DFT results

hexagonal ZnKAs [P63/mmc, no. 194] by r²SCAN+rVV10 shifted to the HSE06 gap -> refractive index at 589 nm (across c) 3.36, refractive index at 589 nm (along c) 2.38
tetragonal KRb4F5 [I4/m, no. 87] by DFT (r2SCAN) -> nearest neighbours (K–F) 2.69 Å, nearest neighbours (Rb–F) 2.77 Å
triclinic CuCeNa2F8 [P-1, no. 2] by DFT (r2SCAN) -> energy above hull 36 meV/atom, cohesive energy 4.54 eV/atom, density 4.15 g/cm³
cubic PbRa2TeO6 [Fm-3m, no. 225] by DFT (r2SCAN) -> mean Bader charge (Ra) 1.64 e, mean Bader charge (Pb) 1.46 e, mean Bader charge (Te) 3.33 e, mean Bader charge (O) -1.35 e
monoclinic Ba6As2PS [P21/c, no. 14] by r²SCAN+rVV10 -> magnetisation 0.030 T, spin polarisation at Fermi level 89 %
trigonal ScCsGeBr6 [P312, no. 149] by r²SCAN+rVV10 -> hole mass (in the ab plane) 8.9 m_e, hole mass (along c) 42 m_e
orthorhombic UNiKTe3 [Cmcm, no. 63] by hybrid DFT (HSE06) -> calculated least direct gap 1.15 eV
rhombohedral GaMnCrC [R3m, no. 160] by DFT (r2SCAN) -> sunlight absorbed by an opaque piece 46 %, daylight through a 10 nm film 18 %, width of hyperbolic range 0.00 eV, mean interband ε2 from 800 to 2500 nm 32
La2CoPt [Amm2] by DFT (r2SCAN) -> volume 24.2 Å³ per atom
Y5CoRh4 [P4/mmm] by DFT (r2SCAN) -> absorption of a small sphere in water (400 to 700 nm) 21 μm²/μm³, absorption of a small sphere in water (700 to 1350 nm) 6.4 μm²/μm³
monoclinic Ba2N2I [C2/c, no. 15] by r²SCAN+rVV10 -> electrons per atom (filled shells, Ba 5p) 5.9, band centre from the Fermi level (filled shells, Ba 5p) -13.65 eV, electrons per atom (filled shells, N 2p) 3.8, band centre from the Fermi level (filled shells, N 2p) -4.57 eV, electrons per atom (filled shells, I 5p) 5.6, band centre from the Fermi level (filled shells, I 5p) -4.24 eV
C12H13N3S [P-1] by DFT (r2SCAN) -> r2SCAN gap without the coupling 2.90 eV
rhombohedral Bi6GeTe10 [R-3m, no. 166] by r²SCAN+rVV10 -> electrons per atom (filled shells, Bi 6s) 2.0, band centre from the valence band top (filled shells, Bi 6s) -10.90 eV, electrons per atom (filled shells, Bi 6p) 2.6, electrons per atom (filled shells, Ge 4s) 1.9, band centre from the valence band top (filled shells, Ge 4s) -7.17 eV, electrons per atom (filled shells, Ge 4p) 2.1
trigonal IrAlLaO6 [P-31c, no. 163] by DFT (r2SCAN) -> field gradient Vzz (La) -12.2 ×10²¹ V/m², field gradient's asymmetry (La) 0.05, quadrupole coupling size (La) 60.8 MHz, highest NQR line (La) 13.0 MHz, field gradient Vzz (Al) 0.23 ×10²¹ V/m², field gradient's asymmetry (Al) 0.32
LaZnFeTiO6 [Pc] by r²SCAN+U -> mean Bader charge (La) 2.17 e, mean Bader charge (Zn) 1.31 e, mean Bader charge (Fe) 1.89 e, mean Bader charge (Ti) 2.33 e, mean Bader charge (O) -1.28 e
triclinic Os2Tl5Br12 [P-1, no. 2] by r²SCAN+rVV10 -> net spin moment (with spin-orbit coupling) 0.70 μB per formula unit